DFT results

intermetallic LiLaPd (P6̄2m); PET-OMat-S (machine-learned potential); incompressibility 48 GPa
intermetallic Hf₂RhCu₃ (P4mm); PET-MAD-S 1.6 (machine-learned potential); incompressibility 139 GPa
intermetallic Sc₅Ru₄In (P4/mmm); DFT-HSE06; incompressibility 123 GPa
ScRhCoSi2 (F222); SevenNet-0 (machine-learned potential); incompressibility 160 GPa
Hg₆STe₅ (P3m1); DFT-PBEsol; incompressibility 43 GPa
intermetallic Mo₂RuCo (P4/mmm); DFT-r2SCAN; incompressibility 286 GPa
intermetallic TaIr₃Mg₂ (P4/mmm), at 5 GPa; PET-MAD-S 1.6 (machine-learned potential); incompressibility 173 GPa
scandium platinum arsenide (ScPt₅As) (P4/mmm), on the lattice of ScPt5P; MACE-MPA-0 (machine-learned potential); incompressibility 265 GPa